{"compound": "Ga4NAs2Sb", "space_group": "I-4", "method": "DFT-LDA", "lowest optical phonon frequency at Γ (imaginary shown as negative) [1/cm]": 76.89}
{"compound": "Sc-Cu-Al compound Sc3CuAl2", "space_group": "P4/mmm", "method": "r2SCAN meta-GGA", "lowest optical phonon frequency at Γ (imaginary shown as negative) [1/cm]": 98.42}